Computed values

According to PBEsol+DMFT, a neutral missing nickel atom (next to 8 Ni and 2 Si) in yttrium nickel silicide (YNi₁₁Si) (C2/m, monoclinic) (cell size N_atoms = 26) has a highest long-lived on-site d-electron moment in the paramagnetic (PM) phase of 0.237 μB and a largest instantaneous d-shell magnetic moment of 1.030 μB.

At the PBEsol+DMFT level, Cu substituting for Ni (next to 6 Ni, 3 Pd and 3 Pt) in PtPd2Ni4 (R3m) (6.25% Cu) shows a highest long-lived on-site d-electron moment in the paramagnetic (PM) phase of 0.676 μB and a largest instantaneous d-shell magnetic moment of 1.056 μB.